DFT results

When ScNi5 (P6/mmm, No. 191) is calculated with r2SCAN, the density is 7.50 g/cm³, the energy above competing phases is 13 meV/atom, the cohesive energy is 4.81 eV/atom and the states at Fermi level is 0.71 per eV per atom. When MgNi3C (Pm-3m) (compare: mixture) is calculated with LDA, the volume in LDA is 10.40 Å³ per atom, the formation energy in LDA is -0.193 eV per atom and the largest moment on an atom in LDA is 0.00 μB. When MgAl2S4 (Fd-3m, No. 227) (ion: Mn2+) is calculated with r2SCAN+U, scaled to measurement, the energy of Mn²⁺'s emission from r2SCAN+U is 2.16 eV. When LiY2CCl2 (P-3m1, No. 164) is calculated with r2SCAN, the net magnetic moment is 0.00 μB per atom.